- TiCoGe, (10-10) film, about 10 Å thick (on the ordered crystal's own axes), with Mo for the outermost Co: vdW-DF-C09 calculated electronic band gap 0.00 eV
- orthorhombic MnIr5 [Cmmm]: HSE06 hybrid DFT (remark: doubtful: it includes the strain energy of another functional's geometry) formation enthalpy -0.10 eV per atom